Simulation summary

triclinic RuHg2KCl8 in P-1 / HSE06 / computed least direct gap 2.26 eV
KBaCrCl6 in P-31c / HSE06 / computed band gap 4.1 eV
orthorhombic FeBa3O5 in Pnma / r²SCAN+U / Curie Weiss temperature 0.10 K
La3Ni2Cu2Ge2Si2 in Immm / r²SCAN / electrons per atom (filled shells, Cu 3d) 9.7 / band centre from the Fermi level (filled shells, Cu 3d) -3.41 eV / electrons per atom (filled shells, Ge 4s) 1.4 / band centre from the Fermi level (filled shells, Ge 4s) -8.41 eV / electrons per atom (filled shells, Ge 4p) 3.1 / band centre from the Fermi level (filled shells, Ge 4p) -2.33 eV